Simulation summary

| crystal | space group | system | method | remark | IP [eV] |
|---|---|---|---|---|---|
| (100) ordered In₀.₆Ga₀.₄As₀.₂Sb₀.₈ surface | Imm2, No. 44 | d_slab = 4.4 Å | r²SCAN+D4 | - | 4.94 |
| (010) Ba₂Zn₂PAsO surface | Cm, No. 8 | d_slab = 8.1 Å | r2SCAN meta-GGA | - | 3.83 |
| (010) AgInZrTe₃ surface | P2₁/m, No. 11 | d_slab = 10.2 Å | r2SCAN meta-GGA | - | 4.80 |
| SrO3 | Aea2 | (010) surface, 12.9 Å film | optB88-vdW | - | 4.57 |
| Al2Si2P3Br3 | P31m | sheet, 4 layers | sX-LDA | doubtful | 6.58 |
| Lu2Te3 | R-3 | (11-20) surface, 7.3 Å film | HSE06 hybrid DFT | - | 5.51 |
| Mn₂CoO₆ | - | freestanding sheet | r²SCAN+rVV10 | - | 8.48 |
| (100) AgCuIn₂Te₄ surface | I-42m, No. 121 | d_slab = 6.3 Å | DFT (PBEsol) | - | 4.91 |
| Th2N2S | P-3m1 | (11-20) surface, 12.0 Å film | HISS+SOC | - | 4.38 |
| (001) InGaTe₃ surface | P2₁/c, No. 14 | d_slab = 5.5 Å | DFT (PBEsol) | - | 5.32 |
| (110) SrLaAuGe surface | F-43m, No. 216 | d_slab = 5.3 Å | DFT (PBEsol) | - | 2.90 |
| (100) ordered Cd₀.₂Zn₀.₈S₀.₂Se₀.₈ surface | I-4m2, No. 119 | d_slab = 8.0 Å | HSE06 hybrid DFT | - | 6.23 |